{"compound": "1T-hafnium diselenide", "space_group": "No. 164", "system": "antimony on the selenium site, sublattice concentration 1/18", "method": "DFT-LDA", "remark": "doubtful", "total magnetization of the cell [μ_B]": 0.001, "maximum site-projected spin moment [μ_B]": 0.000}
{"compound": "Zr3Si3N8", "space_group": "No. 146", "system": "neutral nitrogen vacancy defect (next to 2 Si), 28-site supercell", "method": "DFT-LDA", "total magnetization of the cell [μ_B]": 1, "maximum site-projected spin moment [μ_B]": 0.176}
{"compound": "Al6P5As", "space_group": "No. 156", "system": "neutral phosphorus vacancy defect (site 2 of 5), 48-site supercell", "method": "vdW-DF-C09", "remark": "doubtful: the moment doesn't fit the electron count, so bands are partly filled on this k-mesh", "total magnetization of the cell [μ_B]": 0.778, "maximum site-projected spin moment [μ_B]": 0.135}
{"compound": "palladium thiophosphate", "space_group": "No. 164", "system": "indium on the palladium site, 11.1% In substitution", "method": "PBE+D3(BJ)", "total magnetization of the cell [μ_B]": 0.995, "maximum site-projected spin moment [μ_B]": 0.234}
{"compound": "Ba3AlAs3", "space_group": "No. 64", "system": "neutral lithium in an interstitial position, 28-site supercell", "method": "GGA-PBE", "remark": "doubtful", "total magnetization of the cell [μ_B]": 0.433, "maximum site-projected spin moment [μ_B]": 0.005}
{"compound": "Ba2OTe", "space_group": "No. 12", "system": "neutral oxygen vacancy defect, biaxial ε∥ = +0.75%, (11-20) plane in the ordered lattice's basis, cell size 36 atoms", "method": "GGA-PBE", "remark": "doubtful: the moment doesn't fit the electron count, so bands are partly filled on this k-mesh", "total magnetization of the cell [μ_B]": 0.751, "maximum site-projected spin moment [μ_B]": 0.013}
{"compound": "sapphire (alumina)", "system": "silicon on the aluminum site, sublattice concentration 1/16", "method": "AM05", "total magnetization of the cell [μ_B]": 0.998, "maximum site-projected spin moment [μ_B]": 0.348}
{"compound": "LaYNb2O8", "space_group": "No. 5", "system": "phosphorus on the oxygen site (site 2 of 4), 6.25% P substitution", "method": "GGA-PBEsol", "total magnetization of the cell [μ_B]": 1, "maximum site-projected spin moment [μ_B]": 0.246}
{"compound": "carbon", "space_group": "No. 12", "system": "neutral lattice vacancy (site 1 of 2), 36-site supercell", "method": "SCC-DFTB+LJ (tight binding)", "remark": "doubtful: the moment doesn't fit the electron count, so bands are partly filled on this k-mesh", "total magnetization of the cell [μ_B]": 0.961, "maximum site-projected spin moment [μ_B]": 0.205}
{"compound": "Mg6ZnO7", "space_group": "C2/m", "system": "Sb substituting for Mg (site 3 of 3), 1 in 18", "method": "GGA-PBE", "total magnetization of the cell [μ_B]": 1, "maximum site-projected spin moment [μ_B]": 0.513}
{"compound": "SnGe3Si2N8", "space_group": "R3m", "system": "neutral Ge vacancy, 28-atom cell", "method": "GGA-PBEsol", "total magnetization of the cell [μ_B]": 1.92, "maximum site-projected spin moment [μ_B]": 0.503}
{"compound": "SiC", "space_group": "Cmc21", "system": "In substituting for Si (site 2 of 2), under +2% of biaxial strain in the (11-20) plane, 25% In", "method": "r²SCAN", "remark": "doubtful", "total magnetization of the cell [μ_B]": 0.347, "maximum site-projected spin moment [μ_B]": 0.170}